We ran PBEsol on a neutral B-on-Al antisite (B_Al) in Al1 B1 N2 in No. 156 (36-atom simulation cell, with respect to the elemental phases) (remark: doubtful) and found that its ΔEf is 0.0 eV.
When a neutral O interstitial in TiIr2Al in P4/mmm (32-atom cell, from the pure elements) is calculated with r²SCAN, the ΔEf is -0.3 eV.
When a neutral Al monovacancy (V_Al) (6-fold site) in ordered In0.5Ga0.5AlO3 in No. 8 (30-atom simulation cell, with respect to the elemental phases) is calculated with r²SCAN (remark: doubtful: it includes the strain energy of another functional's geometry), the ΔEf is 12.4 eV.
When a neutral Cd monovacancy (V_Cd) in ordered Cd0.5Zn0.5O in No. 156 (36-atom simulation cell, with respect to the elemental phases) is calculated with PBE, the ΔEf is 4.5 eV.